The Si-H pair (Si_Y–Hᵢ) in bixbyite yttrium sesquioxide (charge +2, C1 symmetry, local vibrational mode: the highest of 7, mainly a stretch of O-H) was studied in r2SCAN (remark: rough, as the stretch pulls hard on its neighbours), where its isotope shift of the harmonic wavenumber (D in place of the defect's H) equals -898.3 cm-1, its harmonic H/D wavenumber ratio (D in place of the defect's H) equals 1.374 and its isotope shift of the harmonic wavenumber (¹⁸O in place of ¹⁶O at an O 0.99 Å from the defect's H) equals -10.6 cm-1.